Computed values

We ran r2SCAN ΔSCF on HSE06 geometries on a Zn atom (bonded to 4 O at 1.96 to 2.08 Å; 4.4 Å from the defect's centre; 4.1 Å into the amorphous InGaZnO4 from the interface) at a Ga vacancy with added H (charge +1; spin moment 1 μB; 2.8 Å into the amorphous InGaZnO4 from the interface) in a stack of amorphous SiO2 on amorphous InGaZnO4 (remark: atoms' shifts narrowly missed their lab check; one small model of the interface; the mean of any spin-split line; includes a wider rearrangement of the stack) and found that its Zn 2p XPS peak shift toward higher binding energy from the average position inside the amorphous InGaZnO₄ before the defect is introduced is 0.62 eV.